anti-K2NiF4-type Sr₄P₂O | revPBE+D3(BJ) | directional harmonic mean hole mass ⟨1/m_h*⟩⁻¹: 0.653 mₑ
Li2BiNbO6 (R3), +1.5% uniaxial strain along [0001] | DFT-PBEsol | mean strain normal to the load axis: -0.429 %